First-principles data

formula  symmetry  functional  remark  C44 [GPa]  ν (Hill average)  speed of sound (longitudinal, polycrystalline) [km s⁻¹]  S-wave velocity of the polycrystalline material [km s⁻¹]  Debye temperature from elastic wave velocities [K]
CuFrNaPo2  I-4m2  PET-MAD-S 1.6 (machine-learned potential)  doubtful: it relaxed to a cell whose proportions differ from the given one's by over 8%  6.16  0.379  2.116  0.935  96.07
CdLiSb  P63mc  DFT (PBEsol)  -  14.99  0.328  3.353  1.698  197.6